Calculated properties

We ran PBE0-D3(BJ)/SMD//B3LYP-D4 on Al–As oxidation by Br$_{2}$(aq) in AlAs modeled as the Al(OH)$_{2}$(H$_{2}$O)-AsH$_{2}$ cluster (reactants plus 3 explicit H2O, etchant conc. 1 M, multistep oxidative route) (remark: this method missed its lab check; the change with temperature is unreliable; rough, as its top isn't a saddle; the metal has fewer neighbors than in many solids, so may react far more easily than its film; the metal may hold too few waters; ωB97M-V's barriers on metals are below measured ones) and found that its log10 of the Eyring rate per bond in s⁻¹ (80 °C, 1 mol/L of etchant) is 11.5. We ran DFT-r2SCAN on Ge (Fd-3m) with Mg on 0.781% of the Ge sites (3.4×10²⁰ cm⁻³) (periodic array of neutral dopants, at the undoped r2SCAN lattice, conduction band edge taken at L) (remark: the same calculation in HSE06 missed its lab check) and found that its change from spin-orbit coupling in the optical effective mass (undoped host with as many holes in rigid bands) is 14 %. We ran rev-vdW-DF2 on COH adsorbed on the Al/Ru-terminated RuAl(110) surface (remark: this method missed its lab check) and found that its formation energy (against CH4(g), H2O(g) and H2(g)) is 0.91 eV. When the adsorbed Al atom on suspended monolayer SnSe with the puckered, black-phosphorus-like structure is calculated with DFT-HSE06 (remark: such sites, shapes and spins missed their lab check), the net spin moment (charge -1) is 0.0 μB, the distance from the Al atom to its nearest neighbour, Se (charge -1) is 2.68 Å, the height of the Al atom above the sheet's outer atomic plane (charge -1) is 1.31 Å and the Bader charge of the Al atom (charge -1) is 0.72 e. When a freestanding ZrO$_{2}$ membrane with (010) faces and 6 cation layers, derived from the polar oIII polymorph (Pca2_1) (c as the polar axis, uptake of 2 NH$_{3}$ per surface in a 27 Å² cell) is calculated with r2SCAN+rVV10 (remark: not checked against measurements), the surface stress along the cell's 5.08 Å edge (positive if tensile) is -1.44 N/m and the surface stress perpendicular to the cell's 5.08 Å edge (positive if tensile) is -0.18 N/m. We ran DFT-HSE06 on N_O point defect close to the interface of amorphous Al$_{2}$O$_{3}$ on amorphous In$_{3}$GaZn$_{2}$O$_{8}$ (0.2 Å into the amorphous Al2O3 from interface 1, at a site bonded to 3 Al, Fermi level at the VBM of amorphous In3GaZn2O8, against N2 molecules and O2 molecules) (remark: one site in one model; not converged with the cell's size; not checked against measurements) and found that its formation energy (charge +2) is 2.27 eV. When Ru on a Ni site at the Σ5 (310)[001] symmetric tilt grain boundary of CaF2-type NiSi$_{2}$ (solute concentration at the boundary of 1 atom/0.92 nm²) is calculated with DFT-r2SCAN (remark: not checked against measurements), the segregation energy from a substitutional site in bulk NiSi2 (negative if bound) (most stable site) is 0.04 eV. We ran DFT-PBEsol on the band of the C-H stretch of CH3 bonded to N (the lower in wavenumber of 2 such; one mode per cell) at the reacting site after the step Hf(NEtMe)4 → Hf(NEtMe)3* + NEtMe* on bare Ge(100), with buckled dimers (p(2×2)) (1.3 nm² cell) (remark: another conformer than in r2SCAN+rVV10; the product may have lower forms) and found that its mean length of the stretching bonds is 1.109 Å. When an unsupported 1.86-nm-thick nanosheet with (101) faces, made of Ru$_{2}$Al$_{3}$ (I4/mmm) (31 atomic planes thick, aluminum outermost on each side, initially 0.58 Å from the aluminum plane beneath) is calculated with DFT-r2SCAN, the relaxed interlayer spacing (layers 1 and 2 from the top) is 0.337 Å, the relaxed interlayer spacing (layers 2 and 3 from the top) is 0.559 Å and the relaxed interlayer spacing (layers 3 and 4 from the top) is 0.535 Å. We ran HISS on H_i near the a-La$_{2}$O$_{3}$/a-SiO$_{2}$ interface (4.0 Å into amorphous La$_{2}$O$_{3}$ from interface 1, bonded to 1 La + 1 O at charge +1 and to 3 La at charge -1, E$_{F}$ at the VBM of amorphous La$_{2}$O$_{3}$, vs H$_{2}$ molecules) (remark: one site in one model; not checked against measurements) and found that its formation energy (charge +1) is -3.94 eV. We ran DFT-r2SCAN on sphalerite-structure AlN:(In,Gd) with 16.7 at.% In and 16.7 at.% Gd relative to all cations (0 GPa, Al$_{32}$In$_{8}$Gd$_{8}$N$_{48}$ quasirandom supercell, single configuration) (remark: not checked against measurements) and found that its energy relative to the wurtzite phase is 42.2 meV per formula unit. When an added As atom (bonded to 1 O at 1.80 Å and 2 N at 1.81 to 2.04 Å; 0.4 Å into the amorphous Si3N4 from the interface) at a Si dangling bond (backed by two N and one O) with As in place of the Si (charge 0; 0.4 Å into the amorphous Si3N4 from the interface) in a stack of SiO$_{2}$/Si$_{3}$N$_{4}$ is calculated with PBEsol ΔSCF on HSE06 geometries (remark: atoms' shifts narrowly missed their lab check; one small model of the interface), the difference of the As 3d binding energy from that of gaseous AsH3 (the solid's counted from the valence band maximum of amorphous Si3N4, and the gas's from the vacuum level) is -5.93 eV. When WSe$_{2}$ (2H polytype, P63/mmc) containing 5.0×10²⁰ Br atoms per cm³ on 1.56% of its Se lattice sites (layered bulk, periodic dopants (q = 0), undoped r2SCAN+rVV10 cell, w/o SOC) is calculated with LAK on r2SCAN+rVV10 geometries (remark: not checked against measurements; one dopant per cell can't show mixed charge states), the number of free electrons per dopant is 1. We ran DFT-r2SCAN on F at the coincidence interface of Cu(111) with Si-terminated 3C-SiC(111) (one solute atom per 0.72 nm², matched at 13:9 surface cells, rotated by 13.9°, SiC strained by -1.4% and -1.4%) (remark: this method missed its lab check; an idealized interface, with no sites tried inside the SiC; the conductor would break within itself first) and found that its Rice-Wang change in the work of separation per solute atom (negative if embrittling) (solute on the Cu fracture surface) is -0.02 eV and its change in the work of separation per area (solute on the Cu fracture surface) is 0.00 J/m². When the band of the bend of OH bonded to Si (mixed with the Si-O stretch of OH bonded to Si; motion of the slab's own bonds; the lower in wavenumber of 2 such; 2 modes per cell) at the reacting site after the step Hf-O-H* + HfCl4 → Hf-O-HfCl3* + HCl (earlier: HfCl4 binds at O-H and loses Cl as HCl, then H2O replaces the grafted group's Cl with OH, releasing HCl (three times)) on α-cristobalite SiO$_{2}$(101) surface with 4.9 single silanol groups per nm² (1.6 nm² supercell) is calculated with DFT-PBEsol (remark: not checked against measurements; the product may have lower forms; rough, from few k-points), the infrared intensity (per cell, summed over both in-plane directions) is 130 km/mol. We ran LAK on r2SCAN geometries on an In atom (neighbours O at 2.07, 2.12 and 2.17 Å; H at 1.73 Å; nearest metal Zn at 3.23 Å; 1.73 Å from the defect) at an O vacancy holding one H (charge -1; as H on metal; the missing O was bonded to 3 In and 1 Zn; nearest metals Zn at 1.8 Å, In at 1.9 Å, Zn at 2.0 Å, In at 2.8 Å and In at 3.7 Å) in amorphous oxide of In and Zn in the atomic ratio 1:3 (remark: such values missed their lab check, which had only other elements; a learned potential made the glass; it may ionize in a larger cell; metals trap two of the electrons, and in HSE06 such forms are almost never as stable as charge +1; includes a lasting rearrangement of the glass) and found that its quadrupole coupling C_Q of ¹¹⁵In is 462 MHz and its field-gradient asymmetry η is 0.82. When a Co cluster of 6 atoms on the Si(111) surface, each top Si site bearing a single CH$_{3}$ (no chemical reaction with the support) is calculated with rev-vdW-DF2 (remark: the same calculation in r2SCAN+rVV10 missed its lab check; may include a change of the surface itself; an atom lies within the surface; the lowest form lies wholly beneath the top layer; a larger cell may hold a lower, longer shape; the flat form isn't level), the energy of the heaped or upright form less the flat-lying form is -0.49 eV. When the removal of one surface atom as SiCl4(g) on 4H-SiC(0001), with one H on each top Si atom, after replacing 9.2 H per nm² by Cl (0.98 nm² cell) is calculated with HSE06//r2SCAN+rVV10 (remark: not checked against measurements; a rebuilt layer, which a real surface needn't reach; an upper bound; on the hexagonally stacked one of this polytype's two terraces), the removal energy (at the easiest site found, with any ligands taken from the surface) is 6.39 eV. We ran LDA on r2SCAN+rVV10 geometries on a short-circuited Ru(0001)/wurtzite Al$_{0.67}$Sc$_{0.33}$N(0001)/Ru(0001) capacitor (8 cation planes thick, ordered alloy with zigzag chains of the rarer cation, hcp Ru strained to fit the film, abrupt single-domain model, with 2/3 N added for each outermost cation at its top interface, polarized toward the top interface) (remark: not checked against measurements; includes any change in the interface's reconstruction) and found that its energy change from the stoichiometric interface (relative to N2 at 0 K, uncorrected) is -1.50 eV per N added. We ran optB88-vdW//rev-vdW-DF2 on atomic P overlayer on θ-CuAl$_{2}$(101), Al/Cu-terminated (1.41 nm² surface supercell) (remark: not checked against measurements) and found that its mean formation energy per adsorbate (0.7 per nm², against PH3(g) and H2(g)) is -0.75 eV, its mean formation energy per adsorbate (2.1 per nm², against PH3(g) and H2(g)) is -0.91 eV and its mean formation energy per adsorbate (4.3 per nm², against PH3(g) and H2(g)) is -0.87 eV. We ran rev-vdW-DF2 with HSE06 band edges on substitutional phosphorus on the germanium site ($\mathrm{P_{Ge}}$) in Ge$_{4}$SeS$_{3}$ (P$\bar{1}$) (ordered alloy, 2i site coordinated by 2 S and 1 Se, average bond length 2.47 Å, elemental reservoirs) (remark: not checked against measurements) and found that its formation energy with Fermi level in mid gap is 1.14 eV and its most stable charge with Fermi level in mid gap is 1 e. When the AlI–Cl bond-breaking step AlClI* → AlI* + Cl* on Al-terminated D023-ZrAl$_{3}$(110) is calculated with rev-vdW-DF2, the Al-Cl distance in the transition state (breaking bond) is 3.16 Å, the magnitude of the transition state's imaginary frequency (rigid slab) is 71 cm-1, the net Bader charge on the adsorbate in the transition state is -0.98 e and the zero-point correction to the forward barrier is -0.01 eV. When a single Pt adatom at an A step (with a square microfacet) of Ir(111) is calculated with transition-state theory on RPBE with r2SCAN+rVV10's prefactor (remark: the same calculation in r2SCAN+rVV10 missed its lab check on barriers), the rate per path of hopping along the step's foot (25 °C) is 0.22 s⁻¹, the rate per path of hopping along the step's foot (100 °C) is 100 s⁻¹, the rate per path of hopping along the step's foot (250 °C) is 110000 s⁻¹ and the rate per path of hopping along the step's foot (400 °C) is 5.2e+06 s⁻¹. When the reaction Ge-Se + HF → Ge-F + H-Se of one molecule with one Ge-Se bond in amorphous GeSe2 (at one 2.44 Å bond picked for a low transition state, with the attacked Ge bonded to 2 Se, and the leaving Se to 2 Ge at an angle of 94° to the bond) is calculated with r2SCAN+rVV10 (remark: this method missed its lab check on reaction energies; a learned potential made the glass; the attacked bond doesn't fully break), the free energy of reaction (each gas at 1 bar, 25 °C) is 0.42 eV, the free energy of reaction (each gas at 1 bar, 400 °C) is 0.90 eV and the free energy of reaction (each gas at 1 bar, 900 °C) is 1.50 eV.